First-principles data

Rh₃Pb in No. 69 was studied in LDA (VWN), where its density of states within about 0.4 eV of the Fermi energy equals 1.160 states/eV per atom.
Within HSE06, silver substituting for platinum (AgPt) (next to 12 Pt) in Ru₂Pt₃ in No. 166 (substituted fraction x = 1/21) is found to have a density of states within about 0.4 eV of the Fermi energy of 0.786 states/eV per atom.
Copper substituting for iron (CuFe) in Mn₂FeCo in No. 25 (substituted fraction x = 1/8) was studied in OFR2, where its density of states within about 0.4 eV of the Fermi energy equals 1.203 states/eV per atom.
Within HSE06, L12 Ni3Sn in Pm-3m is found to have a density of states within about 0.4 eV of the Fermi energy of 0.523 states/eV per atom.
Within PBEsol, a neutral aluminum-on-manganese antisite defect (AlMn) in MnCoPtAl in No. 216 (32-site supercell) is found to have a density of states within about 0.4 eV of the Fermi energy of 0.348 states/eV per atom, a spin polarisation near the Fermi level of 24.08 %, a total spin moment per cell of 36 Bohr magnetons and a highest spin moment of any atom of 3.320 Bohr magnetons.
Within PBEsol, MnCo₃Ga₂ in No. 65 is found to have a density of states within about 0.4 eV of the Fermi energy of 0.651 states/eV per atom, a spin polarisation near the Fermi level of 38.70 % and a highest spin moment of any atom of 2.819 Bohr magnetons.
ZrTi₅Ga₂C₂ in No. 38 was studied in r2SCAN, where its density of states within about 0.4 eV of the Fermi energy equals 0.627 states/eV per atom and its alloy formation enthalpy from the Cmcm parent compounds Ti₃GaC and Zr₃GaC equals 15.02 meV per atom.
Within r2SCAN, a neutral yttrium monovacancy (VY) (site 1 of 2) in Y₃GeTe₂ in No. 71 (30-site supercell) is found to have a density of states within about 0.4 eV of the Fermi energy of 0.211 states/eV per atom.